DFT-r2SCAN predicts that HfCoIn [P-62m] has an electrons per atom (filled shells, Hf 5d) of 3.1, a band centre from the Fermi level (filled shells, Hf 5d) of -2.10 eV, an electrons per atom (filled shells, Co 3d) of 7.9, a band centre from the Fermi level (filled shells, Co 3d) of -1.75 eV, an electrons per atom (filled shells, In 5s) of 1.1 and a band centre from the Fermi level (filled shells, In 5s) of -6.34 eV.
r²SCAN+rVV10 gives CsNdS2 [P63/mmc] an electrons per atom (filled shells, Cs 5p) of 6.0, a band centre from the valence band top (filled shells, Cs 5p) of -7.69 eV, an electrons per atom (filled shells, Nd 5d) of 1.8, an electrons per atom (filled shells, S 3p) of 4.9 and a band centre from the valence band top (filled shells, S 3p) of -1.13 eV.
r²SCAN+rVV10 predicts that C5H5CuN3O5 [Pnma] has an electrons per atom (filled shells, N 2p) of 2.7, a band centre from the valence band top (filled shells, N 2p) of -6.03 eV, an electrons per atom (filled shells, H 1s) of 0.6 and a band centre from the valence band top (filled shells, H 1s) of -6.52 eV.
DFT-r2SCAN gives LiScGe [P-62m] an electrons per atom (filled shells, Sc 3d) of 1.8, a band centre from the Fermi level (filled shells, Sc 3d) of -1.80 eV, an electrons per atom (filled shells, Ge 4s) of 1.5, a band centre from the Fermi level (filled shells, Ge 4s) of -8.36 eV, an electrons per atom (filled shells, Ge 4p) of 3.7 and a band centre from the Fermi level (filled shells, Ge 4p) of -2.05 eV.
DFT-r2SCAN gives HfTiMoAu [P4mm] an electrons per atom (filled shells, Au 5d) of 9.5 and a band centre from the Fermi level (filled shells, Au 5d) of -5.48 eV.
DFT-r2SCAN gives Cm(HF)(BF4)2F [P2_1/m] an electrons per atom (filled shells, H 1s) of 0.3, a band centre from the valence band top (filled shells, H 1s) of -7.39 eV, an electrons per atom (filled shells, F 2p) of 5.5 and a band centre from the valence band top (filled shells, F 2p) of -3.67 eV.
DFT-r2SCAN predicts that Sm3SbO3 [C2/m] has an electrons per atom (filled shells, Sm 5d) of 1.5, a band centre from the valence band top (filled shells, Sm 5d) of -4.72 eV, an electrons per atom (filled shells, Sb 5s) of 1.6, a band centre from the valence band top (filled shells, Sb 5s) of -9.18 eV, an electrons per atom (filled shells, Sb 5p) of 4.0 and a band centre from the valence band top (filled shells, Sb 5p) of -2.17 eV.
DFT-r2SCAN gives BiCdIrO6 [P-31c] an electrons per atom (filled shells, Ir 5d) of 6.1, a band centre from the valence band top (filled shells, Ir 5d) of -4.63 eV, an electrons per atom (filled shells, O 2p) of 4.9 and a band centre from the valence band top (filled shells, O 2p) of -3.27 eV.
DFT-r2SCAN predicts that SrNiZn [C2/m] has an electrons per atom (filled shells, Ni 3d) of 9.1, a band centre from the Fermi level (filled shells, Ni 3d) of -1.58 eV, an electrons per atom (filled shells, Zn 3d) of 10 and a band centre from the Fermi level (filled shells, Zn 3d) of -7.32 eV.
DFT-r2SCAN gives TiPtIn2 [Cmcm] an electrons per atom (filled shells, In 5p) of 2.3 and a band centre from the Fermi level (filled shells, In 5p) of -3.64 eV.
DFT-r2SCAN gives Ca4MgAg3 [P4/mmm] an electrons per atom (filled shells, Ag 4d) of 9.9 and a band centre from the Fermi level (filled shells, Ag 4d) of -4.89 eV.
DFT-r2SCAN gives Co3Ni [P2_1/m] an electrons per atom (filled shells, Co 3d) of 7.8, a band centre from the Fermi level (filled shells, Co 3d) of -2.76 eV, an electrons per atom (filled shells, Ni 3d) of 8.8 and a band centre from the Fermi level (filled shells, Ni 3d) of -2.42 eV.
DFT-r2SCAN predicts that Sr6Cu2N [P2_1/c] has an electrons per atom (filled shells, Cu 3d) of 9.9, a band centre from the Fermi level (filled shells, Cu 3d) of -2.75 eV, an electrons per atom (filled shells, N 2p) of 4.9 and a band centre from the Fermi level (filled shells, N 2p) of -2.19 eV.
DFT-r2SCAN predicts that LiBaCuAs2 [I-4m2] has an electrons per atom (filled shells, As 4p) of 4.3 and a band centre from the Fermi level (filled shells, As 4p) of -3.14 eV.
DFT-r2SCAN predicts that ErNiGe3 [Cmmm] has an electrons per atom (filled shells, Er 5d) of 2.3, a band centre from the Fermi level (filled shells, Er 5d) of -3.06 eV, an electrons per atom (filled shells, Ni 3d) of 8.9, a band centre from the Fermi level (filled shells, Ni 3d) of -2.68 eV, an electrons per atom (filled shells, Ge 4s) of 1.4 and a band centre from the Fermi level (filled shells, Ge 4s) of -9.28 eV.
r²SCAN+U predicts that Li2MnP2O7 [P2_1/c] has an electrons per atom (filled shells, Mn 3d) of 5.2, a band centre from the valence band top (filled shells, Mn 3d) of -1.91 eV, an electrons per atom (filled shells, P 3p) of 1.1, a band centre from the valence band top (filled shells, P 3p) of -6.32 eV, an electrons per atom (filled shells, O 2p) of 5.1 and a band centre from the valence band top (filled shells, O 2p) of -3.98 eV.
r²SCAN+U predicts that Mn2CrSbO6 [P2_1/c] has an electrons per atom (filled shells, Mn 3d) of 5.2, a band centre from the valence band top (filled shells, Mn 3d) of -2.26 eV, an electrons per atom (filled shells, Cr 3d) of 4.1, a band centre from the valence band top (filled shells, Cr 3d) of -2.51 eV, an electrons per atom (filled shells, Sb 5s) of 0.7 and a band centre from the valence band top (filled shells, Sb 5s) of -9.09 eV.
DFT-r2SCAN gives Sr8ZnSn2 [C2/m] an electrons per atom (filled shells, Zn 3d) of 10, a band centre from the Fermi level (filled shells, Zn 3d) of -7.03 eV, an electrons per atom (filled shells, Sn 5s) of 1.8, a band centre from the Fermi level (filled shells, Sn 5s) of -7.13 eV, an electrons per atom (filled shells, Sn 5p) of 4.4 and a band centre from the Fermi level (filled shells, Sn 5p) of -1.70 eV.
r²SCAN+rVV10 predicts that PtRh3Te8 [C2/m] has an electrons per atom (filled shells, Pt 5d) of 8.9, a band centre from the Fermi level (filled shells, Pt 5d) of -3.92 eV, an electrons per atom (filled shells, Rh 4d) of 8.4, a band centre from the Fermi level (filled shells, Rh 4d) of -2.59 eV, an electrons per atom (filled shells, Te 5s) of 1.8 and a band centre from the Fermi level (filled shells, Te 5s) of -11.52 eV.
DFT-r2SCAN gives Ta2Fe5SiB2 [P4/mbm] an electrons per atom (filled shells, B 2p) of 2.7 and a band centre from the Fermi level (filled shells, B 2p) of -4.58 eV.
r²SCAN+rVV10 gives C12H32Cl2MgN4O6 [P-1] an electrons per atom (filled shells, N 2p) of 2.9, a band centre from the valence band top (filled shells, N 2p) of -4.19 eV, an electrons per atom (filled shells, H 1s) of 0.6, a band centre from the valence band top (filled shells, H 1s) of -5.08 eV, an electrons per atom (filled shells, C 2p) of 2.8 and a band centre from the valence band top (filled shells, C 2p) of -5.06 eV.
DFT-r2SCAN gives Ca2NiPd4As3 [P-4m2] an electrons per atom (filled shells, As 4p) of 3.9 and a band centre from the Fermi level (filled shells, As 4p) of -3.84 eV.
DFT-r2SCAN predicts that Ni6GaAl3 [P21/m] has an electrons per atom (filled shells, Al 3p) of 2.4 and a band centre from the Fermi level (filled shells, Al 3p) of -4.51 eV.
DFT-r2SCAN predicts that Sr2CuRhO6 [I4/m] has an electrons per atom (filled shells, Cu 3d) of 9.1, a band centre from the Fermi level (filled shells, Cu 3d) of -3.03 eV, an electrons per atom (filled shells, Rh 4d) of 6.6, a band centre from the Fermi level (filled shells, Rh 4d) of -4.87 eV, an electrons per atom (filled shells, O 2p) of 5.0 and a band centre from the Fermi level (filled shells, O 2p) of -2.85 eV.